DFT results

When the Ge_Zr–V_O pair in monoclinic ZrO₂ [P2₁/c] (charge -1, spin 1/2, on the O site with 3 Zr at a mean 2.09 Å, about C1 symmetry, nucleus: Zr with 6 O at 2.04 to 2.28 Å, 2.89 Å from the atom with the most spin) is calculated with HSE06 (remark: the isotropic part is numerically unsure by about 3 MHz; the isotropic part lacks core polarization), the isotropic ⁹¹Zr hyperfine coupling a is -22.9 MHz.